amorphous Ga-Zn oxide (Ga:Zn = 5:1), Ga atom (bonded to 4 O; 2.99 Å from the defect) at interstitial H (charge +1; as a hydroxyl; nearest metals Ga at 2.3 Å, Ga at 2.4 Å, Ga at 2.7 Å, Ga at 2.9 Å and Ga at 3.0 Å)
functional: DFT (r2SCAN)
remark: such values missed their lab check; a learned potential made the glass
C_Q (e²qQ/h) of ⁷¹Ga: -11.3 MHz
asymmetry parameter of the nuclear quadrupole interaction: 0.58

amorphous Ga-Zn oxide (Ga:Zn = 2:1), Ga atom (bonded to 4 O at 1.82 to 1.86 Å) (the 2nd highest in coupling of 4 such), defect-free, quenched sample 8
functional: r2SCAN with semicore states
remark: such values missed their lab check; a learned potential made the glass
C_Q (e²qQ/h) of ⁷¹Ga: 13.3 MHz